Computed values

RbAgHgTe$_{2}$ (Pnma, No. 62) was studied in HSE06+D3, where its V/N equals 30.0 Å³/atom.

Within optB86b-vdW, AgBiO$_{2}$ (Pc, No. 7) is found to have a V/N of 16.6 Å³/atom.